Simulation summary

| compound | symmetry | system | theory | remark | energy of formation [eV] |
|---|---|---|---|---|---|
| In5AlAs6 | P-1 | neutral In-site vacancy (VIn) (site 3 of 3), 36-atom cell, μi = μi(pure element) | HSE06 | doubtful: it includes the strain energy of another functional's geometry | 1.12 |
| YRuZn2 | I4/mmm | neutral Zn vacancy, 32-atom cell, from the pure elements | r²SCAN | - | 0.79 |
| Ba4PdSeI2 | P2/m | neutral Se on the I site (SeI) (site 1 of 2), 32-atom cell, μi = μi(pure element) | HSE06 | doubtful: it includes the strain energy of another functional's geometry | -1.11 |
| Sc2Te3 | Immm | neutral F interstitial (F_{i}), in the tellurium-rich limit, using a cell of 45 atoms | PET-MAD-S 1.6 (machine-learned potential) | doubtful | -3.17 |
| Hf2Ta3Si4 | P2_1/c | neutral Si-site vacancy (VSi) (next to 4 Hf, 1 Si and 4 Ta), 36-atom cell, μi = μi(pure element) | HSE06 | doubtful: it includes the strain energy of another functional's geometry | 2.62 |
| YCo4Ga8 | I4/mmm | neutral Ga-site vacancy (VGa) (14-fold site), 26-atom cell, μi = μi(pure element) | HSE06 | doubtful: it includes the strain energy of another functional's geometry | 1.15 |
| Sc5Pd2As | Fmmm | neutral Sc-site vacancy (VSc) (11-fold site), 32-atom cell, μi = μi(pure element) | r²SCAN | - | 2.24 |
| TaGe2 | P3_112 | neutral Ta-site vacancy (VTa), in the germanium-rich limit, using a cell of 27 atoms | PBEsol | - | 1.38 |